DFT results

Q: What does PBEsol give for AuAg3In (R3m) (biaxially strained by -3% in the (0001) plane)?
A: The lattice constant a is 2.881 Å, the lattice constant c is 36.12 Å, the density is 12.19 g/cm³, the mean distance to the nearest neighbour is 2.869 Å, the shortest distance from In to its first shell of neighbours is 2.881 Å and the longest distance from In to its first shell of neighbours is 3.016 Å.